* 2H-AlN, substitutional Hf on the Al site paired with substitutional Hf on the Al site, charge -1, spin 1/2, about Cs symmetry, nucleus: Al with 4 N at 1.86 to 1.90 Å, 3.14 Å from the atom with the most spin, mean of 2 alike: HSE aluminum-27 nuclear quadrupole coupling eQV_zz/h 1.24 MHz, EFG asymmetry (V_xx − V_yy)/V_zz 0.89, spin-up minus spin-down electron count in the atom's Voronoi cell 0.003 electrons, s-orbital spin population in the atom's PAW sphere 0.001 electrons, d contribution to the site's PAW-sphere spin magnetisation 0.001 electrons
* alpha-Al2O3, substitutional Rh on the Al site, charge -1, spin 1/2, about C1 symmetry, nucleus: Al with 6 O at 1.82 to 2.03 Å, 2.76 Å from the atom with the most spin: PBEsol on HSE06 geometries aluminum-27 nuclear quadrupole coupling eQV_zz/h -1.83 MHz, spin-up minus spin-down electron count in the atom's Voronoi cell -0.001 electrons